Simulation summary

C1 N3 Nb4 (P4/mmm, no. 123) | PET-OMAD-S (machine-learned potential) (remark: without LO-TO splitting) | highest optical phonon frequency at Γ 643 1/cm
half-Heusler ScNiSb (F-43m, no. 216), (001) plane strained biaxially by +1.5% | DFT-PBEsol (remark: without LO-TO splitting) | highest optical phonon frequency at Γ 249 1/cm